Computed values

Formula & Symmetry & Functional & Result \\
\hline
Li-Ag-Cd compound Li$_2$AgCd & F-43m, cubic & DFT (PBEsol) & elastic tensor component C$_{44}$ 32.18 GPa; ν$_H$ 0.379 \\
Hf3CN2 & P6322 & PET-OMAD-S (machine-learned potential) & elastic tensor component C$_{44}$ 120.6 GPa; ν$_H$ 0.239; aggregate compressional wave velocity V$_P$ 5.546 km s⁻¹; polycrystalline shear wave velocity 3.246 km s⁻¹; Debye characteristic temperature from elastic data 472.2 K \\
Li$_2$TaNbO$_6$ (lithium tantalum niobium oxide) & R-3, rhombohedral & SevenNet-0 (machine-learned potential) & elastic tensor component C$_{44}$ 93.69 GPa; ν$_H$ 0.235; aggregate compressional wave velocity V$_P$ 6.361 km s⁻¹; polycrystalline shear wave velocity 3.744 km s⁻¹; Debye characteristic temperature from elastic data 555.4 K \\
Mg$_4$Sn$_3$SiN$_8$ & P3m1, trigonal & PET-OMAD-S+D3(BJ) (machine-learned potential) & elastic tensor component C$_{44}$ 42.33 GPa; maximum zone-centre phonon frequency ω$_{max}$ of the modelled cell 936.8 cm^-1; E$_{mix}$ (ref. MgSiN$_2$ and MgSnN$_2$, both P3m1) -6.835 meV/atom; ν$_H$ 0.327; aggregate compressional wave velocity V$_P$ 6.527 km s⁻¹; polycrystalline shear wave velocity 3.308 km s⁻¹ \\
Fe-Co-Ni compound Fe$_2$CoNi & P4/mmm, tetragonal & MEAM (force field) & elastic tensor component C$_{44}$ 110.3 GPa; ν$_H$ 0.343 \\
Hf$_2$ZrTi$_2$N$_5$ (hafnium zirconium titanium nitride) & I4/mmm, tetragonal & PET-OMat-S (machine-learned potential) & elastic tensor component C$_{44}$ 110.7 GPa; ν$_H$ 0.261 \\
NbWSSe3 & P3m1 & PBE+D3(BJ) & elastic tensor component C$_{44}$ 14.99 GPa; ν$_H$ 0.239 \\
Ba4Sr & I4/m & PET-MAD-S 1.6 (machine-learned potential) & elastic tensor component C$_{44}$ 10.00 GPa; ν$_H$ 0.238; aggregate compressional wave velocity V$_P$ 2.059 km s⁻¹; polycrystalline shear wave velocity 1.208 km s⁻¹; Debye characteristic temperature from elastic data 101.1 K \\
Rb$_4$HCl$_3$ & P4/mmm, tetragonal & PET-MAD-S 1.6 (machine-learned potential) & elastic tensor component C$_{44}$ 6.04 GPa \\
LaIrCd & P-62m & PET-OMat-S (machine-learned potential) & elastic tensor component C$_{44}$ 39.55 GPa; maximum zone-centre phonon frequency ω$_{max}$ of the modelled cell 155.6 cm^-1; ν$_H$ 0.352; aggregate compressional wave velocity V$_P$ 3.488 km s⁻¹; polycrystalline shear wave velocity 1.665 km s⁻¹; Debye characteristic temperature from elastic data 194.9 K \\
Y-V-Ru compound YVRu$_2$ & P4/mmm, tetragonal & SevenNet-0 (machine-learned potential) & elastic tensor component C$_{44}$ 21.98 GPa; ν$_H$ 0.409; aggregate compressional wave velocity V$_P$ 4.980 km s⁻¹; polycrystalline shear wave velocity 1.951 km s⁻¹; Debye characteristic temperature from elastic data 258.6 K \\
MgHgSeTe & R3m, rhombohedral & DFT (PBEsol) & elastic tensor component C$_{44}$ 10.62 GPa; ν$_H$ 0.364; aggregate compressional wave velocity V$_P$ 3.206 km s⁻¹; polycrystalline shear wave velocity 1.481 km s⁻¹; Debye characteristic temperature from elastic data 158.4 K \\
In2SeS & P63mc & PET-OMat-S+D3(BJ) (machine-learned potential) & elastic tensor component C$_{44}$ 10.15 GPa \\
Fe-Pt-Pd compound Fe$_2$PtPd & P4/mmm, tetragonal & PET-OMat-S (machine-learned potential) & elastic tensor component C$_{44}$ 103.5 GPa \\
Mg$_3$SeO$_6$ & R-3, rhombohedral & MACE-MPA-0 (machine-learned potential) & elastic tensor component C$_{44}$ 75.62 GPa; maximum zone-centre phonon frequency ω$_{max}$ of the modelled cell 688.1 cm^-1; ν$_H$ 0.263; aggregate compressional wave velocity V$_P$ 7.760 km s⁻¹; polycrystalline shear wave velocity 4.402 km s⁻¹; Debye characteristic temperature from elastic data 662.8 K \\
GaLuO$_3$ (gallium lutetium oxide) & R3c, rhombohedral & MACE-MPA-0 (machine-learned potential) & elastic tensor component C$_{44}$ 64.46 GPa; maximum zone-centre phonon frequency ω$_{max}$ of the modelled cell 615.4 cm^-1; ν$_H$ 0.308; aggregate compressional wave velocity V$_P$ 5.351 km s⁻¹; polycrystalline shear wave velocity 2.820 km s⁻¹; Debye characteristic temperature from elastic data 414.9 K \\
Sr-La compound SrLa & P-6m2, hexagonal & PET-MAD-S 1.6 (machine-learned potential) & elastic tensor component C$_{44}$ 8.98 GPa \\
BiSbTe$_3$ & R3m, rhombohedral & DFT-LDA & elastic tensor component C$_{44}$ 35.73 GPa; ν$_H$ 0.245 \\
Ti-Cu-Al compound Ti$_2$CuAl & P4/mmm, tetragonal & EAM (force field) & elastic tensor component C$_{44}$ 45.19 GPa; ν$_H$ 0.357 \\
RhCo & P-6m2 & SevenNet-l3i5 (machine-learned potential) & elastic tensor component C$_{44}$ 67.82 GPa; ν$_H$ 0.323; aggregate compressional wave velocity V$_P$ 5.140 km s⁻¹; polycrystalline shear wave velocity 2.627 km s⁻¹; Debye characteristic temperature from elastic data 377.0 K \\
Si3Ge & P-4m2 & WC & elastic tensor component C$_{44}$ 70.78 GPa \\
Li$_{16}$Nb$_2$P$_8$O & R-3, rhombohedral & MACE-MPA-0 (machine-learned potential) & elastic tensor component C$_{44}$ 29.54 GPa; maximum zone-centre phonon frequency ω$_{max}$ of the modelled cell 425.1 cm^-1; ν$_H$ 0.253; aggregate compressional wave velocity V$_P$ 6.459 km s⁻¹; polycrystalline shear wave velocity 3.713 km s⁻¹; Debye characteristic temperature from elastic data 486.8 K \\
SrCaPCl & P4/mmm & MACE-MPA-0+D3(BJ) (machine-learned potential) & elastic tensor component C$_{44}$ 22.19 GPa; ν$_H$ 0.234; aggregate compressional wave velocity V$_P$ 5.360 km s⁻¹; polycrystalline shear wave velocity 3.157 km s⁻¹; Debye characteristic temperature from elastic data 349.2 K \\
TaNbN & P31m & PET-MAD-S 1.6 (machine-learned potential) & elastic tensor component C$_{44}$ 115.4 GPa; ν$_H$ 0.313; aggregate compressional wave velocity V$_P$ 5.502 km s⁻¹; polycrystalline shear wave velocity 2.872 km s⁻¹; Debye characteristic temperature from elastic data 402.5 K \\
ordered Cd$_{0.8}$Hg$_{0.2}$S & R3m, rhombohedral & Stillinger-Weber (force field) & elastic tensor component C$_{44}$ 34.49 GPa \\
InAlNSb & R3m, rhombohedral & PET-MAD-S 1.6 (machine-learned potential) & elastic tensor component C$_{44}$ 23.72 GPa; ν$_H$ 0.332; aggregate compressional wave velocity V$_P$ 4.395 km s⁻¹; polycrystalline shear wave velocity 2.204 km s⁻¹; Debye characteristic temperature from elastic data 264.3 K \\
V-Mn-Sn compound V$_3$Mn$_3$Sn$_2$ & P-6m2, hexagonal & PET-OMat-S (machine-learned potential) & elastic tensor component C$_{44}$ 53.81 GPa; ν$_H$ 0.286; aggregate compressional wave velocity V$_P$ 4.706 km s⁻¹; polycrystalline shear wave velocity 2.576 km s⁻¹; Debye characteristic temperature from elastic data 350.4 K \\
Li$_2$ZnSi$_3$ (lithium zinc silicide) & P3m1, trigonal & MACE-MPA-0 (machine-learned potential) & elastic tensor component C$_{44}$ 34.93 GPa \\
Cd$_2$Hg$_2$SeTe$_3$ & R3m, rhombohedral & PET-OMAD-S (machine-learned potential) & elastic tensor component C$_{44}$ 10.95 GPa; ν$_H$ 0.364; aggregate compressional wave velocity V$_P$ 2.924 km s⁻¹; polycrystalline shear wave velocity 1.352 km s⁻¹; Debye characteristic temperature from elastic data 141.4 K \\
CoPt2NiSi2 & R3m & MACE-MPA-0 (machine-learned potential) & elastic tensor component C$_{44}$ 65.29 GPa; ν$_H$ 0.365 \\
HgZn4Se3Te2 & R3m & Stillinger-Weber (force field) & elastic tensor component C$_{44}$ 20.56 GPa \\
Au-Cd-Hf-Sn compound Au$_2$CdHfSn$_2$ & R3m, rhombohedral & PET-OMAD-S (machine-learned potential) & elastic tensor component C$_{44}$ 21.51 GPa \\